With r²SCAN, we obtain for cubic Ca6InO8 in Fm-3m a Vzz at the Ca nucleus of 1.97 ×10²¹ V/m², a Ca quadrupolar asymmetry parameter ηQ of 0.59, a Ca quadrupolar coupling magnitude of 1.94 MHz, a highest zero-field quadrupole resonance frequency of the Ca nuclei of 0.400 MHz and a Vzz at the In nucleus of 0.00 ×10²¹ V/m².